Simulation summary

Q: What does r2SCAN give for ordered HgAlSe0.5Te1.5 (space group No. 5)?
A: The mean density of states in a window of roughly ±0.2 eV centred on E_F is 0.410 states/eV per atom.

Task: estimate the HSE06 result for BaPdBi2 intermetallic (space group No. 63).
Answer: mean density of states in a window of roughly ±0.2 eV centred on E_F 0.304 states/eV per atom

Q: What does r2SCAN give for HgAsP (space group C2) (remark: doubtful: it relaxed to a cell whose proportions differ from the given one's by over 8%)?
A: The mean density of states in a window of roughly ±0.2 eV centred on E_F is 0.236 states/eV per atom.

Task: estimate the r2SCAN result for Be2Ge (space group Fm-3m).
Answer: mean density of states in a window of roughly ±0.2 eV centred on E_F 0.069 states/eV per atom